Computed values

CsLiS [P63/mmc]; TASK (remark: doubtful); hole mass (harmonic mean over directions): 1.141 m_e
CdHgSe2 [R3m]; LDA (remark: without LO-TO splitting); highest zone-center phonon: 204 cm⁻¹
Cd₂SbI [I4̄2d]; LDA; electron effective mass: 0.06 electron masses
HgTl₂PbBr₄ [C2/m]; PBEsol; lowest optical phonon at the zone centre (negative if imaginary): 13.70 cm⁻¹; mean electronic relative permittivity: 6.377; long-wavelength refractive index (mean over directions): 2.525